{"formula": "beta-AgGaO2", "case": "(100) face, 5.5 Å film", "xc": "SCAN+rVV10", "ionisation energy [eV]": 5.92}
{"formula": "SrCaTi2O6", "sg": "I-42m", "case": "(100) face, 8.1 Å film", "xc": "vdW-DF2", "ionisation energy [eV]": 6.30}
{"formula": "Rb2PtH6", "sg": "Fm-3m", "case": "(110) face, 11.9 Å film", "xc": "rVV10", "ionisation energy [eV]": 5.63}
{"formula": "CaAg2S2", "sg": "P-3m1", "case": "(11-20) surface, 4.1 Å film", "xc": "HSE06", "ionisation energy [eV]": 5.27}
{"formula": "Pd2Se3", "sg": "Cmcm", "case": "isolated sheet, 2 layers", "xc": "r²SCAN+D3(BJ)", "ionisation energy [eV]": 4.92}
{"formula": "Cd3Hg2Te5", "sg": "Imm2", "case": "(100) face, 6.9 Å film", "xc": "PBEsol+D3", "ionisation energy [eV]": 5.17}
{"formula": "Rb2Li2PbO4", "sg": "C2/m", "case": "(010) face, 6.9 Å film", "xc": "EV93", "ionisation energy [eV]": 3.47}
{"formula": "MgS", "sg": "P42/mnm", "case": "(101) face, 10.5 Å film", "xc": "HSE12", "ionisation energy [eV]": 7.18}
{"formula": "Ag3PTe4", "sg": "Pmn21", "case": "(100) face, 8.7 Å film", "xc": "vdW-DF", "ionisation energy [eV]": 4.44}
{"formula": "Mn2NiO8", "case": "technetium substituting for manganese (Tc_Mn) in a sheet, 1 in 6", "xc": "GAM", "remark": "doubtful", "ionisation energy [eV]": 7.93}
{"formula": "Cs2KCrBr6", "sg": "Fm-3m", "case": "(110) face, 15.7 Å film", "xc": "HSE12", "ionisation energy [eV]": 6.83}
{"formula": "MgGaNO", "sg": "Pca21", "case": "(100) face, 8.4 Å film", "xc": "HISS", "ionisation energy [eV]": 6.10}
{"formula": "KAuCdS2", "sg": "P2/c", "case": "(010) face, 5.3 Å film", "xc": "r2SCAN", "ionisation energy [eV]": 4.96}
{"formula": "CaTiF6", "sg": "Fm-3m", "case": "(001) surface, 16.5 Å film", "xc": "HISS", "ionisation energy [eV]": 11.96}
{"formula": "Cs2ZnSnTe4", "sg": "I-42m", "case": "(100) face, 18.0 Å film", "xc": "HSE06", "ionisation energy [eV]": 5.65}
{"formula": "Pt4S3Se5", "sg": "Cm", "case": "isolated sheet, 2 layers", "xc": "HSE06+D3", "remark": "doubtful", "ionisation energy [eV]": 5.27}
{"formula": "In2O3", "sg": "Pbcn", "case": "(010) surface, 5.5 Å film", "xc": "LDA", "ionisation energy [eV]": 6.67, "experiment": "In2O3 (Ia-3): ionisation energy = 8.15 eV"}
{"formula": "Ti2GeO6", "sg": "P42/mnm", "case": "(001) surface, 13.2 Å film", "xc": "r²SCAN+D3(BJ)-ATM", "ionisation energy [eV]": 6.10}
{"formula": "In2CrTeO8", "sg": "Cmmm", "case": "(010) face, 3.4 Å film", "xc": "r²SCAN+rVV10", "ionisation energy [eV]": 6.37}
{"formula": "SiAsS", "case": "neutral Si vacancy in a sheet, 36-atom cell", "xc": "r2SCAN", "ionisation energy [eV]": 5.73}
{"formula": "InGaSTe", "case": "neutral tellurium on the sulfur site (Te_S) in a sheet, 36-atom cell", "xc": "r²SCAN+D4", "remark": "doubtful", "ionisation energy [eV]": 6.18}
{"formula": "HfSn2S3Se3", "case": "lead substituting for tin (Pb_Sn) (next to 4 S and 2 Se) in a sheet, 10% Pb", "xc": "LDA", "ionisation energy [eV]": 6.21}
{"formula": "CuAlSeTe", "sg": "Cc", "case": "(010) surface, 8.2 Å film", "xc": "r2SCAN", "ionisation energy [eV]": 5.29}
{"formula": "YInSe3", "sg": "R3m", "case": "isolated sheet, 1 layer", "xc": "HISS", "remark": "doubtful", "ionisation energy [eV]": 5.61}
{"formula": "InGa2Te2Se", "sg": "Cm", "case": "isolated sheet, 2 layers", "xc": "PBEsol+D3", "ionisation energy [eV]": 5.03}
{"formula": "KMnVF6", "sg": "P312", "case": "(11-20) face, 8.2 Å film", "xc": "r2SCAN", "ionisation energy [eV]": 5.24}
{"formula": "Bi2Se2Te", "case": "sulfur substituting for selenium (S_Se) (6-fold site) in a sheet, 1 in 14", "xc": "N12-SX", "remark": "doubtful", "ionisation energy [eV]": 5.68}
{"formula": "Hf3TiS8", "sg": "R-3m", "case": "isolated sheet, 3 layers", "xc": "HSE06+D3", "ionisation energy [eV]": 6.81}
{"formula": "LiCaCoH6", "sg": "F-43m", "case": "(110) face, 7.1 Å film", "xc": "TASK", "ionisation energy [eV]": 4.91}
{"formula": "MgAg2GeO4", "sg": "I-4", "case": "(100) surface, 12.5 Å film", "xc": "LDA", "ionisation energy [eV]": 6.36}
{"formula": "ZrPtSe2Te2", "sg": "Cm", "case": "isolated sheet, 2 layers", "xc": "LDA", "remark": "doubtful", "ionisation energy [eV]": 5.12}
{"formula": "HfSn2S6", "sg": "P-31m", "case": "sheet, 1 layer", "xc": "rVV10", "ionisation energy [eV]": 6.99}